Calculated properties

Compound	Case	Theory	Remark	Reaction enthalpy at 298 K [kJ/mol]
reaction of ScCl3 with CH3CH2OH to form Sc(CH3CH2O)Cl2 and HCl in the gas phase	-	PW6B95-D3(BJ)//ωB97X-D3(BJ)	the same calculation in ωB97M-V missed its lab check on transition metals' reaction enthalpies	9.8
reaction of SiH2FN(CH3)2 with HF to form SiHF2N(CH3)2 and H2 in the gas phase	-	r²SCAN-D4//ωB97X-D3(BJ)	-	-153.9
gas-phase reaction Ru(C2H5)Cp(CO) + Si(NH2)(OSiH3)3 → RuH(NHSi(OSiH3)3)(C2H5)Cp(CO)	second reactant: a molecular model of an amino group on oxide; surface modeled: silicon oxynitride	r²SCAN-D4//ωB97X-D3(BJ)	not checked against measurements; a species has a lower, rearranged form	25.6
reaction of ScHCl2 with H2 to form ScH2Cl and HCl in the gas phase	-	CCSD(T)//ωB97X-D3(BJ)	the same calculation in ωB97M-V missed its lab check on transition metals' reaction enthalpies	219.3